bare C54-TiSi2(001) slab, tricarbonyl(1,3-cyclohexadiene)ruthenium adsorbed, 1.57 nm² cell, gas at 10 Pa / transition-state theory on rev-vdW-DF2//r²SCAN+rVV10 (remark: not checked against measurements; includes a rearrangement of the surface; the adsorbed molecule has a nearly broken bond; the slab has a lower form) / common logarithm of the fraction of sites occupied by the intact molecule at equilibrium at 250 °C, disregarding reactions: 0.0
polar o-ZrO2 with 6.25% of the cations replaced by Ti, (001) film at -3% biaxial strain, one quasi-random Zr30Ti2O64 cell, uniform polarization reversal through the tetragonal structure / GGA-PBEsol (remark: not checked against measurements) / activation barrier for ferroelectric switching: 50.1 meV per formula unit / energy difference between the reversed and initial states at fixed dopant positions: 2.5 meV per formula unit / ½ΔP on switching, c-axis component: 65.8 μC cm⁻²
unsupported MgO(100) film (NaCl structure, Fm-3m, 8 cation layers), 2×2 cell, with 2 HCl taken up on each face per 35 Å² cell / r²SCAN+rVV10 (remark: not checked against measurements; sensitive to the arrangement of H) / average bond length of OH bonded to 5 cations on the surface with the lower vacuum level: 2.20 Å / ⟨q_Bader⟩ for OH coordinated by 5 cations on the lower-E_vac surface: -0.93 e
substitutional N at the O site in amorphous InGaZnO4 quenched at 3 K/ps, at an O site originally bonded to Ga at 1.87 Å, Zn at 2.06 Å, In at 2.12 Å / r²SCAN (remark: a learned potential made the glass; not checked against measurements, and a related check on crystals missed; one site in one model) / charge-state transition level (−/+) referenced to the VBM: 0.48 eV
amorphous phase of In-Ga-Zn-O with 4:1:1 cation stoichiometry, O atom (bonded to 1 In, 1 Ga and 1 Zn; to 2 In, 1 Ga and 1 Zn without the defect; 3.52 Å from the defect) at interstitial H (charge -1; as a hydroxyl; nearest metals Ga at 2.5 Å, In at 2.6 Å, In at 2.7 Å, Ga at 2.8 Å and In at 3.1 Å) / r²SCAN (remark: such values missed their lab check; a learned potential made the glass; metals trap two of the electrons, and in HSE06 such forms are almost never as stable as charge +1; includes a lasting rearrangement of the glass) / nuclear quadrupole coupling constant C_Q of ¹⁷O: 4.93 MHz / η (EFG): 0.54
a-Si3N4 with 4.3 NH2/nm² and 4.3 NH/nm², reaction [CH3O3S]* + Hf(NMe2)4 → NMe2* + [CH3O3S]Hf(NMe2)3 (Hf(NMe2)4 = tetrakis(dimethylamido)hafnium) at a full inhibitor layer of methanesulfonic acid (bound by MeSO3H + NH2* → CH3SO3* + NH3; 3.4 per nm²), 1.16 nm² cell, gas at 10 Pa / transition-state theory on HSE06-D3(BJ)//r²SCAN+rVV10 (remark: not checked against measurements; a higher saddle may lie on the way; an unconfirmed saddle; its edge-sharing tetrahedra may be unusually reactive; one patch of a glass that a learned potential made; the slab has a lower form; with estimated vibrations) / log10 of the site-normalized net reaction rate in s⁻¹ at 150 °C, with competing channels neglected: -43.0 / log10 of the site-normalized net reaction rate in s⁻¹ at 250 °C, with competing channels neglected: -36.0 / log10 of the site-normalized net reaction rate in s⁻¹ at 350 °C, with competing channels neglected: -31.3
PhSH adsorbed on Ru(0001), with a quarter layer of O in hcp hollows (2×2), coverage 0.99 per nm², intact / r²SCAN+rVV10 (remark: at best metastable, as a reacted form is lower in r2SCAN+rVV10) / shortest S(adsorbate)-Ru(surface) bond length: 2.40 Å / length of the shortest S-H···O H-bond, measured from the adsorbate H atom to the acceptor: 2.22 Å / largest change in sulfur-carbon bond length on adsorption: 0.018 Å / largest change in sulfur-hydrogen bond length on adsorption: 0.012 Å
gas-phase dissociation AlMe(O2CH)⁻ (rearranged) → Al(O2CH) + CH3⁻ / ωB97M-V//ωB97X-D3(BJ) (remark: not checked against measurements) / reaction energy for dissociation at 0 K: 2.85 eV
interstitial H atom in the vicinity of the a-Al2O3/a-InGa3Zn2O8 interface, 5.7 Å into the amorphous Al2O3 from interface 2, bonded to 1 O at charge +1, bonded to 2 Al at charge -1 / r²SCAN (remark: one site in one model; one charge is only metastable; its depth differs with its charge; the same calculation in HSE06 missed its lab check) / E_t − E_v (+1/-1), a-InGa3Zn2O8: 2.94 eV
P-4m2 phase of Si3Ge with gallium substituted for 6.25% of its germanium atoms (7.5×10²⁰ dopants per cm³), ordered alloy, periodic array of neutral dopants, at the undoped r2SCAN lattice, no spin-orbit coupling / r²SCAN (remark: not checked against measurements) / E_V − E_F: 0.276 eV / height of the conduction-band minimum (CBM) above the Fermi energy: 0.792 eV
P adsorbed on Ni/Si-terminated NiSi(111), axes b < a < c, 1.3 P atoms/nm², most stable site / rev-vdW-DF2 / maximal displacement magnitude among host atoms: 0.19 Å / host-lattice distortion energy E_dist: 0.18 eV
the gas-phase dissociative electron attachment e⁻ + SeOCl2 → SeOCl⁻ + Cl / r²SCAN-D4//ωB97X-D3(BJ) (remark: not checked against measurements; a ground state's spin is unsure) / thermodynamic threshold (T = 0 K): 0.20 eV